Computed values

Ag1 As1 Ir1 O6 (P-31c)
functional: DFT-r2SCAN
average on-site force constant of Ag: 87 N/m
average on-site force constant of Ir: 680 N/m
average on-site force constant of As: 387 N/m
average on-site force constant of O: 223 N/m

CoCO3 (R-3c)
functional: r2SCAN+U
average on-site force constant of Co: 169 N/m
average on-site force constant of C: 894 N/m
average on-site force constant of O: 410 N/m

N2 Te1 Th2 (I4/mmm)
functional: DFT-r2SCAN
average on-site force constant of Th: 256 N/m
average on-site force constant of N: 189 N/m
average on-site force constant of Te: 53 N/m

Mg2MnCr3S8 (R-3m)
functional: DFT-r2SCAN
average on-site force constant of Mg: 110 N/m
average on-site force constant of Mn: 138 N/m
average on-site force constant of Cr: 189 N/m
average on-site force constant of S: 134 N/m

N4 Sr4 Zr1 (P-1)
functional: DFT-r2SCAN
average on-site force constant of Sr: 106 N/m
average on-site force constant of Zr: 387 N/m
average on-site force constant of N: 133 N/m

B6 Ca1 O18 Sn1 Sr6 (R-3)
functional: DFT-r2SCAN
average on-site force constant of Sr: 114 N/m
average on-site force constant of Ca: 139 N/m
average on-site force constant of Sn: 466 N/m
average on-site force constant of B: 616 N/m
average on-site force constant of O: 304 N/m

B3 Ba5 F1 O9 (Pnma)
functional: DFT-r2SCAN
average on-site force constant of Ba: 109 N/m
average on-site force constant of B: 601 N/m
average on-site force constant of O: 269 N/m
average on-site force constant of F: 47 N/m

Cu3Ni(OH)6Cl2 (R-3m)
functional: r2SCAN+U
average on-site force constant of Cu: 204 N/m
average on-site force constant of Ni: 211 N/m
average on-site force constant of O: 399 N/m
average on-site force constant of H: 253 N/m
average on-site force constant of Cl: 55 N/m

La2MgPtO6 (P21/c)
functional: DFT-r2SCAN
average on-site force constant of La: 178 N/m
average on-site force constant of Mg: 179 N/m
average on-site force constant of Pt: 680 N/m
average on-site force constant of O: 185 N/m

Be1 Hg1 Te2 (Pna2_1)
functional: r2SCAN+rVV10
average on-site force constant of Hg: 68 N/m
average on-site force constant of Be: 96 N/m
average on-site force constant of Te: 124 N/m

Be2 S1 Se1 (P-4m2)
functional: DFT-r2SCAN
average on-site force constant of Be: 136 N/m
average on-site force constant of Se: 190 N/m
average on-site force constant of S: 179 N/m

GeTeSe (C2/m)
functional: r2SCAN+rVV10
average on-site force constant of Ge: 164 N/m
average on-site force constant of Te: 84 N/m
average on-site force constant of Se: 97 N/m

Ba3 Cu1 O6 Pt1 (C2/c)
functional: DFT-r2SCAN
average on-site force constant of Ba: 112 N/m
average on-site force constant of Cu: 186 N/m
average on-site force constant of Pt: 622 N/m
average on-site force constant of O: 157 N/m

Cl1 O1 Sc1 (Pmmn)
functional: r2SCAN+rVV10
average on-site force constant of Sc: 247 N/m
average on-site force constant of O: 208 N/m
average on-site force constant of Cl: 83 N/m

Ba2Ni(OH)6 (P21/c)
functional: r2SCAN+U
average on-site force constant of Ba: 116 N/m
average on-site force constant of Ni: 180 N/m
average on-site force constant of O: 336 N/m
average on-site force constant of H: 276 N/m

YBi2FeO6 (R3)
functional: r2SCAN+U
average on-site force constant of Y: 254 N/m
average on-site force constant of Bi: 178 N/m
average on-site force constant of Fe: 210 N/m
average on-site force constant of O: 142 N/m

YAuSe2 (Pmn21)
functional: r2SCAN+rVV10
average on-site force constant of Y: 92 N/m
average on-site force constant of Au: 92 N/m
average on-site force constant of Se: 118 N/m

parakeldyshite (Na2ZrSi2O7) (P-1)
functional: DFT-r2SCAN
average on-site force constant of Na: 43 N/m
average on-site force constant of Zr: 390 N/m
average on-site force constant of Si: 743 N/m
average on-site force constant of O: 303 N/m

H1 O1 Rb1 (Cmc2_1)
functional: DFT-r2SCAN
average on-site force constant of Rb: 40 N/m
average on-site force constant of O: 285 N/m
average on-site force constant of H: 266 N/m

Mn1 Se1 Te1 Zn1 (R3m)
functional: r2SCAN+rVV10
average on-site force constant of Zn: 97 N/m
average on-site force constant of Mn: 94 N/m
average on-site force constant of Te: 126 N/m
average on-site force constant of Se: 114 N/m

Ho1 O6 Rh1 Sr3 (R-3c)
functional: DFT-r2SCAN
average on-site force constant of Sr: 119 N/m
average on-site force constant of Ho: 301 N/m
average on-site force constant of Rh: 493 N/m
average on-site force constant of O: 159 N/m

Bi1 Mn1 Se3 (P2_1/m)
functional: r2SCAN+rVV10
average on-site force constant of Bi: 84 N/m
average on-site force constant of Mn: 102 N/m
average on-site force constant of Se: 76 N/m

Cu2 Na1 O2 (Pnma)
functional: DFT-r2SCAN
average on-site force constant of Na: 70 N/m
average on-site force constant of Cu: 194 N/m
average on-site force constant of O: 193 N/m

F1 La1 Te1 (P6_3/mmc)
functional: DFT-r2SCAN
average on-site force constant of La: 113 N/m
average on-site force constant of Te: 79 N/m
average on-site force constant of F: 66 N/m